First-principles data

Crystal	System	Theory	Remark	Gain in integrated IR intensity per cell, taken as that of one line of matching height [km/mol]
Si(100)-(2×1) with 0.5 ML OH and 0.5 ML H (one of each on every dimer, OH all on one side of the row)	gain peak (mostly the O-H stretch of hydrogen-bonded OH bonded to Si) in the infrared difference spectrum (after less before, reacting groups only, field normal to the surface, 20 cm-1 line width) of the step O-H* + Hf(NEtMe)4 → O-Hf(NEtMe)3* + HNEtMe, A_cell = 1.2 nm²	r2SCAN+rVV10	not checked against measurements; this method's intensities are noisy on Si and Ge, and weak ones by twofold or more; the product may have lower forms	340